Calculated properties

m-phase ZrO2 (P21/c) containing indium at 3.12% and tantalum at 3.12% of all cations, unstressed, disorder represented by a single Zr30InTaO64 quasirandom cell by DFT (LDA) (remark: not checked against measurements) -> ΔE vs. Pca2_1 -37.0 meV per formula unit